Simulation summary

| Formula | Case | Theory | Remark | Average Bader charge per cation in cation layer 1 from the P+ surface [e] | Average Bader charge per cation in cation layer 2 from the P+ surface [e] | Average Bader charge per cation in cation layer 3 from the P+ surface [e] | Average Bader charge per cation in cation layer 4 from the P+ surface [e] | Average Bader charge per cation in cation layer 5 from the P+ surface [e] | Average Bader charge per cation in cation layer 6 from the P+ surface [e] |
|---|---|---|---|---|---|---|---|---|---|
| a free-standing (101) film of 8 cation layers cut from polar orthorhombic (Pca21) ZrO2 | polar axis c, 1×2 cell, with 1 × (O²⁻ added on the positive face and O²⁻ taken off on the negative face) per 74 Å² cell | r²SCAN+rVV10 | not checked against measurements | 2.57 | 2.66 | 2.68 | 2.68 | 2.68 | 2.68 |